First-principles data

crystal	symmetry	case	theory	remark	log10 of the diffusivity in m²/s (100 °C)	log10 of the diffusivity in m²/s (400 °C)	log10 of the diffusivity in m²/s (800 °C)	activation energy of diffusion (Arrhenius slope at 400 °C) [eV]	log10 of the diffusion prefactor D0 in m²/s (400 °C)
Pt	Fm-3m, #225	interstitial S diffusion	RPBE + harmonic transition-state theory on rescaled r2SCAN geometries and vibrations	not checked against measurements; run without spin, though r2SCAN would give the crystal moments; the small cell strains the interstitial, raising its energy; the small cell strains the saddle, raising its energy; most of the impurity would be trapped at vacancies, so a measured diffusivity would be lower	-17.7	-12.7	-10.4	0.83	-6.5